Computed values

Si(110), with one H on each top Si atom, etch step Br2(g) → Br (held as an anion, near the surface but with no covalent bond to it) + Br (on the site's own Si and its neighbour Si), with the surface's Si-Si (the named bond) parted (the first reaction of Br2 near the Si-Si chain bond of (*Si)(*SiH)SiBr2; once the site has reacted with 1 HBr), 1.25 nm² cell / r2SCAN+rVV10 / scissile Br–Br bond length in the transition-state geometry 2.48 Å